LuHfTi<sub>2</sub>Ge<sub>2</sub> in P4/nmm by r2SCAN -> volume per atom 18.9 Å³ per atom
BaNiP<sub>2</sub> in Cmcm by HSE06 -> calculated smallest direct band-gap energy E<sub>g</sub>,dir 1.61 eV